First-principles data

Formula; System; Theory; Remark; Oxygen-17 quadrupolar coupling C_Q [MHz]
InGaZnO4 in the amorphous phase; "O atom (bonded to 2 Ga and 1 Zn; 3.07 Å from the defect) at an O vacancy (charge +2; the missing O was bonded to 2 In and 2 Zn; nearest metals Zn at 2.2 Å, In at 2.4 Å, In at 2.4 Å, Ga at 3.0 Å and Zn at 3.5 Å)"; LAK on r2SCAN geometries; "such values missed their lab check; a learned potential made the glass; includes a lasting rearrangement of the glass"; 4.20